{"formula": "Si: the Si(001) surface with 1 B and 1 C added, structure d35f0c", "xc": "r2SCAN", "E − E_initial [eV]": -0.50}